Task: estimate the harmonic transition-state theory on optB88-vdW//rev-vdW-DF2 result for the reaction Ru(cymene)(chd)* → Ru(cyclo[CH2CHCHCHCHCH])(cymene)* + H* on Ru(0001) precovered with 5.0 H per nm² (1.59 nm² cell, chd: 1,3-cyclohexadiene, cymene: p-cymene) (remark: the same calculation in rev-vdW-DF2 missed its lab check on clean surfaces' barriers; the search may have missed a lower arrangement of the layer; any barrier to entering the layer is left out; may be too fast, as any rise to the separated fragments isn't counted).
Answer: log10 of the reactive sticking coefficient at 300 °C, neglecting site blocking by the layer 0.0

Task: estimate the harmonic transition-state theory on RPBE//rev-vdW-DF2 result for *SiH4 → *SiH3 + *H on Mo(110) predosed with fluorine to 10.7 atoms nm⁻² (1.12 nm² cell) (remark: the layer has a lower arrangement that the search missed; the layer rearranges into a higher form than its reference, and a lower one may exist).
Answer: log10 of the reactive sticking coefficient at 300 °C, neglecting site blocking by the layer 0.0

Q: What does harmonic transition-state theory on RPBE//rev-vdW-DF2 give for O2(ads) → 2 O(ads) on Ir(111) covered with 2.9 CH2CHCH2 nm⁻² (1.03 nm² cell) (remark: any barrier to entering the layer is left out)?
A: The log10 of the reactive sticking coefficient at 300 °C, neglecting site blocking by the layer is 0.0.

Q: What does harmonic transition-state theory on r²SCAN+rVV10//rev-vdW-DF2 give for the reaction CH3OH* → CH2OH* + H* on Rh(111) precovered with 3.0 CH2CHCH2 per nm² (1.01 nm² cell) (remark: the same calculation in rev-vdW-DF2 missed its lab check on clean surfaces' barriers; any barrier to entering the layer is left out; the slab's lower magnetic state isn't used)?
A: The log10 of the reactive sticking coefficient at 300 °C, neglecting site blocking by the layer is -2.9.

Q: What does harmonic transition-state theory on RPBE//rev-vdW-DF2 give for the reaction Mo(N(CH3)2)4* → Mo(N(CH3)2)3* + N(CH3)2* on Si-terminated tetragonal MoSi2(112) precovered with 6.1 Cl per nm² (1.65 nm² cell) (remark: the surface itself rearranges; the layer rearranges into a higher form than its reference, and a lower one may exist; the search may have missed a lower arrangement of the layer; may include a further rebuilding of the surface; any barrier to entering the layer is left out; may be too fast, as any rise to the separated fragments isn't counted)?
A: The log10 of the reactive sticking coefficient at 300 °C, neglecting site blocking by the layer is -55.2.